Simulation summary

MACE-MPA-0 (machine-learned potential) predicts that monoclinic AlInGa4As6 in Cm (+1.2% equibiaxial strain in (001)) has a lowest optical phonon at the zone centre (negative if imaginary) of 52.98 cm⁻¹. PET-OMat-S (machine-learned potential) gives rhombohedral TlAlPAs in R3m an elastic constant C44 of 26.12 GPa, a Poisson's ratio (Hill average) of 0.277, a longitudinal speed of sound in a polycrystal of 4.186 km/s, a transverse speed of sound in a polycrystal of 2.324 km/s and an elastic Debye temperature of 260.6 K. DFT-PBE predicts that Ba2SbVO6 in P4/mmm (spins ferromagnetic) has a lattice constant a of 4.092 Å, a lattice constant c of 8.306 Å, a density of 6.486 g/cm³ and a mean distance to the nearest neighbour of 2.201 Å. DFT-PBEsol predicts that YSc2GaN4 in C2/m has a volume of 11.6 Å³ per atom. MACE-MPA-0 (machine-learned potential) gives In2Al3NAs4 in Cm a bulk modulus of 74 GPa. SevenNet-l3i5 (machine-learned potential) gives Ti4CoAl7 in Imm2 a formation energy of -0.45 eV per atom. PET-OMAD-S (machine-learned potential) predicts that monoclinic Hf5Nb3N8 in P2/m (ε = -1.5% along [100], all other strain components zero) has an energy relative to the unstrained cell of 3.397 meV/atom and a uniaxial stress, positive in tension of -6.586 GPa. MACE-MPA-0 (machine-learned potential) gives trigonal SnSi5C6 in P3m1 (-1.2% equibiaxial strain in (10-10)) an energy relative to the unstrained cell of 4.616 meV/atom and a mean in-plane stress, positive in tension of -5.492 GPa.